First-principles data

r²SCAN gives MgAgAu (#156) a bulk modulus B0 of 94 GPa. r2SCAN+rVV10 predicts that K2NaSb (#131) has a heat of formation of -0.54 eV atom⁻¹. r2SCAN+U gives LaBiNi2O6 (#7) a calculated band gap of 0.75 eV. HSE gives LiInI2 (I4/mcm) a calculated direct band gap of 1.13 eV. r2SCAN+U+rVV10 gives Mn2Pt5O12 (#2) a heat of formation of -0.95 eV atom⁻¹. r²SCAN gives PaTaN3 (Cmcm) (wavelength: 633, thickness: 10) a b* of -3, a chroma in the L*a*b* color space of 3, a solar absorptance of a flat surface of 60 %, a luminous transmittance in daylight (10 nm film) of 40 %, a width of the spectral range with hyperbolic behavior of 0.50 eV and a polarised reflectance contrast ΔR at 633 nm of 6 points. r²SCAN gives MgPdSi (#189) a cell volume per atom of 15.9 Å³/atom. r2SCAN+rVV10 gives Cs3NaCl2 (P-3m1) a heat of formation of -1.48 eV atom⁻¹.